Computed values

Q: What does a mean-field microkinetic model on r2SCAN+rVV10//rev-vdW-DF2 (worse than guessing on published processes) give for thermal ALD of NbSi2 on Si-terminated NbSi2(10-12) from NbI5, then SiHCl3, then H2 (doses: 10 Pa for 2 s then 100 Pa for 10 s then 100 Pa for 10 s, with 5 s purges) (remark: this model missed its lab check; saturation is unsure, as dense layers rebuild the surface; etching; that may be false, as this functional puts deposition too far uphill; the amount may depend on the film's assumed reach)?
A: The net Nb growth per cycle (300 °C) is -5.0 atoms/nm², the net Si growth per cycle (300 °C) is -10 atoms/nm², the net Nb growth per cycle (400 °C) is -5.0 atoms/nm² and the net Si growth per cycle (400 °C) is -10 atoms/nm².